Computed values

Compound	Symmetry	Case	Method	Remark	Result
TiNb3S4Se4	P3m1	at 3 GPa	r²SCAN+D3(BJ)	-	lattice constant a 3.369 angstrom; lattice constant c 24.11 angstrom; ρ_calc 5.401 g/cm³; mean NN distance 2.491 angstrom; shortest Ti–neighbor distance in the first coordination shell 2.402 angstrom; largest Ti–ligand distance in the first coordination shell 2.559 angstrom
BaB2O3F2	P31m	on the lattice of PbB2O3F2	hybrid DFT (HSE06)	-	average electron effective mass 1.68 m0
Mn-Pt compound Mn3Pt	Pm-3n	-	SevenNet-l3i5 (machine-learned potential)	-	vL (polycrystal) 3.820 km s⁻¹; polycrystalline transverse sound velocity 1.581 km s⁻¹; Debye temperature derived from elastic moduli 221.6 K
V-W-Mo-Mn compound VWMoMn	P42/mmc	-	DFT-PBEsol	-	electronic density of states near the Fermi level (within about 0.4 eV) 0.624 states/eV per atom; ΔE relative to the F-43m configuration 9.285 meV atom⁻¹
As4S3Te3	-	sheet, -3% biaxial strain in its plane	DFT (LDA)	doubtful	conduction band minimum below the vacuum level 4.8 eV
SrHfO3 (strontium hafnium oxide)	Cmcm	-2% uniaxial strain along [100]	hybrid DFT (HSE06)	-	cell volume per atom 21 Å³/atom
K2NiF4-type Ba2ZrO4	-	-	WC	-	median of the optical transition energies 7.994 eV
CoGe	F-43m	-	HSE12s	doubtful: it includes the strain energy of another functional's geometry	relative total energy (C2/m phase taken as zero) 829.1 meV atom⁻¹
Si2SO3	C2	C2 order with 54% unlike pairs	hybrid DFT (HSE06)	-	lattice constant a 8.901 angstrom; lattice constant b 4.898 angstrom; lattice constant c 5.420 angstrom; ρ_calc 2.223 g/cm³; mean NN distance 1.696 angstrom
Y2CoPt3Si4	P-4m2	-	SevenNet-l3i5 (machine-learned potential)	-	bulk modulus B0 151 GPa
Sc2NiGaO6 (scandium nickel gallium oxide)	R3	on the lattice of Sc2NiAlO6	DFT (r2SCAN)	-	electronic density of states near the Fermi level (within about 0.2 eV) 0.294 states/eV per atom; spin polarisation of the electronic states near the Fermi level 100 %; highest spin moment of any atom 0.944 μ_B
Mn-Ru-Zn compound Mn2Ru3Zn	P-3m1	-	DFT-PBEsol	-	electronic density of states near the Fermi level (within about 0.4 eV) 0.864 states/eV per atom; spin polarisation of the electronic states near the Fermi level 45.48 %; highest spin moment of any atom 2.587 μ_B
Ta4MoRuC2N4	Cm	+1% biaxial strain in the (001) plane	optPBE-vdW	-	cell volume per atom 12 Å³/atom
Y-Zn-Pb compound Y2Zn2Pb	P4/mbm	-	DFT (LDA)	doubtful: it includes the strain energy of another functional's geometry	heat of formation -0.5 eV atom⁻¹
Co-Ni-In compound Co3NiIn12	Amm2	at 6 GPa	SG4	-	electronic density of states near the Fermi level (within about 0.4 eV) 0.402 states/eV per atom
Co2PtNi	P4/mmm	-	PET-OMat-S (machine-learned potential)	-	isotropic shear modulus μ (Hill approximation) 100.6 GPa; Young's modulus E in the Hill approximation 254.8 GPa; c11 269.6 GPa; c12 158.1 GPa; c13 128.1 GPa; c33 270.9 GPa
KZnN3O6	R3	on the lattice of KCdN3O6	SevenNet-l3i5 (machine-learned potential)	doubtful: a control may not isolate what it is meant to, or may not be quite as described	isotropic shear modulus μ (Hill approximation) 3.42 GPa; Young's modulus E in the Hill approximation 9.37 GPa; c11 20.02 GPa; c12 9.51 GPa; c13 7.87 GPa; c33 18.35 GPa
Na4CuI5 (sodium copper iodide)	R-3m	-	GW (G0W0 from r²SCAN)	-	calculated Eg (direct) 3.485 eV
Pd3Pt2Ni3	R3m	spins alternating (11-20) planes	DFT-PBEsol	-	cell volume per atom 13 Å³/atom
CoTi3Cu4	P4mm	on the lattice of CoNi3Cu4	DFT (r2SCAN)	-	mean NN distance 2.416 angstrom; average distance from the Ti site to its 12 nearest neighbors 2.556 angstrom
CCl3F3Ge	C2/m	-	HSE06+D3	doubtful	average electron effective mass 2.35 m0
Ni4AgSe8 (nickel silver selenide)	F-43m	+2.4% uniaxial strain along [111], other dimensions held	DFT (LDA)	-	calculated band gap 0.0 eV
Nb2AgTe4	P3m1	-	vdW-DF3-opt2	-	calculated band gap 0.0 eV
Tl2CuMnCl6 (thallium copper manganese chloride)	C2/m	spins 120° spiral	DFT-PBEsol	-	total magnetic moment per atom 0.0 Bohr magnetons per atom